First-principles data

1. tetragonal CdTe (cadmium telluride) (I-4m2), In(Cd) defect, +0.75% (001) epitaxial strain, dopant fraction 1/16: MACE-MPA-0+D3(BJ) (machine-learned potential) (remark: doubtful) ΔE_sub 0.63 eV
2. hexagonal YSc3B8 (P6/mmm), S(B) defect (site 1 of 2), substitution level 1/16: DFT (r2SCAN) (remark: doubtful) ΔE_sub 0.41 eV
3. trigonal InGa2N3 (P3m1), Ge(In) defect (site 2 of 2), substitution level 1/6: PET-OMAD-S (machine-learned potential) ΔE_sub -1.02 eV
4. monoclinic Ag9In2Sn (P2/m), Li(Ag) defect (site 4 of 4), substitution level 1/18: DFT (PBEsol) ΔE_sub -0.70 eV